Simulation summary

When Sc$_{8}$Mg$_{3}$ZnGa$_{4}$ (space group Pm-3m) is calculated with r2SCAN-L (remark: doubtful: it includes the strain energy of another functional's geometry), the energy of mixing ΔE$_{mix}$ (reference states: Sc$_{2}$ZnGa and Sc$_{2}$MgGa, both in space group Fm-3m) is -1.304 meV atom⁻¹.